Calculated properties

[transition-state theory on r2SCAN+rVV10] Si₂₈B₆P₄O₇₅ model of BPSG with three B and two P for every 14 Si, one Ar atom, at the bottleneck window of one cell, a ring made up of 7 Si, 1 B, 3 P and 11 O, centered 2.36 Å from the nearest atom of the guest-free glass, shortest contact r(Ar···O) = 2.69 Å (remark: not checked against measurements; the glass is a bond-switching model; uncertain by an order of magnitude or more; a real film may be far more permeable): log₁₀ gas permeability in mol·m/(m²·s·Pa), that cell, dilute limit, 25 °C = -26.0, log₁₀ gas permeability in mol·m/(m²·s·Pa), that cell, dilute limit, 200 °C = -21.5, log₁₀ gas permeability in mol·m/(m²·s·Pa), that cell, dilute limit, 400 °C = -19.1, log₁₀ gas permeability in mol·m/(m²·s·Pa), that cell, dilute limit, 900 °C = -16.7
[transition-state theory on ωB97M-V//r2SCAN+rVV10] amorphous WO₃ surface bearing 4.1 OH groups per square nanometer, a model of the native oxide on W metal, reaction OH* + EtOH → OEt* + H2O (EtOH = ethanol), 1.46 nm² slab cell, gas phase at 10 Pa (remark: r2SCAN+rVV10 missed its lab check on sticking probabilities; one patch of a glass that a learned potential made): Arrhenius activation energy at 250 °C, relative to the adsorbed state = 1.33 eV, log10 of the forward rate constant from the adsorbed state (s⁻¹) at 250 °C = 0.2, base-10 logarithm of the reverse rate coefficient in s⁻¹ at 250 °C = 8.5, log10 of the reactive uptake coefficient at 250 °C = -10.3
[r2SCAN+rVV10] short-circuited Mo(110)/Hf₀.₅Zr₀.₅O₂(001)/Mo(110) capacitor with a polar Pca2_1 film, 8 cation planes thick, ordered alloy, bcc Mo strained to fit the film, abrupt single-domain model, polarization counted from cubic fluorite, with Ti in place of all the outermost cations at its top interface, polarized toward the top interface (remark: the same calculation in HSE06 missed its lab check): n-type SBH (polarization away from the interface) = 1.77 eV, electron Schottky barrier height with polarization pointing toward the interface = 1.99 eV, p-type Schottky barrier with polarisation pointing away from the interface = 2.85 eV, p-type Schottky barrier with polarisation pointing towards the interface = 2.63 eV
[HSE06 on r2SCAN+rVV10 geometries] free-standing (101) slab of polar orthorhombic (Pca21) Hf₀.₅Zr₀.₅O₂ with 8 cation layers, alternating hafnium and zirconium planes, polar along c, strained +3% in both in-plane directions, both faces bare (remark: not checked against measurements; it may have no barrier to the lower form; only metastable; the k-mesh can miss a band edge): ionisation energy of the positively polarised face = 5.92 eV, ionization energy of the negative polar surface = 7.07 eV, electron affinity (EA) on the face with positive polarisation charge = 1.49 eV, depth of the conduction band minimum below the vacuum level of the negative polar face = 2.64 eV, calculated band gap E_g (counting any surface states) = 4.43 eV
[RPBE] Σ11 (113)[1-10] symmetric tilt grain boundary in rock-salt TaC (remark: not checked against measurements): separation energy = 3.47 J/m2
[HSE06] H_i in a-In-Ga-Zn-O (In:Ga:Zn = 5:1:6), mean over samples (remark: a learned potential made the glass; not checked against measurements; the RPA puts such levels lower in energy; some of its traps are shallow in r2SCAN, and may ionise in a larger cell): defect level +1/-1 below E_C (positive = below the CBM), with each charge state at its minimum-energy site = -0.68 eV
[PBEsol] L12 Al₃Sc, Hf(Sc) center (remark: not checked against measurements): defect relaxation volume = -1.5 Å3, strain derivative of the formation energy under tensile biaxial strain in the (001) plane = 14 meV/%, slope of defect formation energy vs. axial tensile strain, uniaxial stress in the [100] direction = 6 meV/%
[PBEsol on HSE06 geometries] α-quartz SiO2 (space group P3221), Zr on Si's site next to interstitial H, charge 0, spin 1/2, about C1 symmetry, nucleus: O with 2 Si at 1.61 to 1.62 Å, 3.47 Å from the atom with the most spin (remark: this charge is never the stable one): ¹⁷O hyperfine coupling (A_xx + A_yy + A_zz)/3 = -59.3 MHz, anisotropic part b of the ¹⁷O hyperfine interaction (A∥ = a_iso + 2b) = -1.99 MHz, C_Q(¹⁷O) = -5.17 MHz, net unpaired spin inside the atomic Voronoi polyhedron = 0.047 electrons